PtBe (P2<sub>1</sub>3, No. 198), (210)-oriented surface | DFT (r2SCAN) | work function: 4.8 eV
VNiPt (Cmcm, No. 63), (010)-oriented surface | DFT (r2SCAN) | work function: 4.8 eV
Mo<sub>3</sub>NiPt<sub>2</sub> (Cmmm, No. 65), (130)-oriented surface | DFT (r2SCAN) | work function: 4.6 eV
half-Heusler HfIrBi, (100)-oriented surface | DFT (r2SCAN) | work function: 3.8 eV
HfTi<sub>2</sub>Mo<sub>3</sub>C<sub>6</sub> (P6<sub>3</sub>22, No. 182), (11-22)-oriented surface | DFT (r2SCAN) | work function: 4.6 eV
HfTi<sub>2</sub>TaAu<sub>2</sub>N<sub>2</sub> (P2<sub>1</sub>/m, No. 11), (001)-oriented surface | DFT (r2SCAN) | work function: 4.3 eV
PdRuO4 (Cmmm), (111) surface | DFT (r2SCAN) | work function: 5.8 eV
SrSn<sub>2</sub>Bi (Cmcm, No. 63), (021)-oriented surface | r2SCAN+rVV10 | work function: 3.9 eV
Zr<sub>4</sub>BN (C2/m, No. 12), (201)-oriented surface | DFT (r2SCAN) | work function: 3.8 eV
breithauptite (NiSb) (P63/mmc), (10-12) surface, no spin | DFT (PBEsol) | work function: 4.7 eV
C14 ZrOs<sub>2</sub>, (11-20)-oriented surface | DFT (r2SCAN) | work function: 4.5 eV
La<sub>2</sub>Ni<sub>2</sub>Si (Cmcm, No. 63), (010)-oriented surface, nonmagnetic calculation | DFT (PBEsol) | work function: 2.4 eV
Ba<sub>5</sub>Ge<sub>3</sub> (P4/ncc, No. 130), (102)-oriented surface | DFT (PBEsol) | work function: 2.4 eV
Ag<sub>3</sub>F<sub>4</sub> (R-3m, No. 166), (11-26)-oriented surface | r2SCAN+rVV10 | work function: 6.4 eV
HfPt5Al (P4/mmm), (001) surface | DFT (r2SCAN) | work function: 4.6 eV
TiW3 (Immm), (010) surface | DFT (r2SCAN) | work function: 4.8 eV